Simulation summary

Crystal, Space group, Case, Theory, Remark, Result
CaRu6P4, P-6m2, (0001) slab, r²SCAN, "on the CaRu3P side of (0001), next to Ru", activation barrier Ea for N2(ads) dissociation calculated with the r2SCAN functional 1.22 eV; r2SCAN transition-state energy for N2 dissociation -0.341 eV
CsCl-type yttrium monoantimonide, Pm-3m, (210) slab, r2SCAN+rVV10, perhaps lowered by a distortion, specific surface energy 0.71 J/m2
Hf3SiO8, P-43m, -, r2SCAN+rVV10, -, crystal elongation from the Wulff construction 1; Wulff shape flatness 1; relative area of the most exposed facet family in the Wulff construction 47 %; weighted surface energy γ̄ (Wulff shape) 1.83 J/m2; formation energy at a particle size of 5 nm -3.480 eV per atom; Wulff shape sphericity Ψ 0.96
Ga3AlN4, P-4m2, -, r²SCAN, -, bulk elastic modulus 200 GPa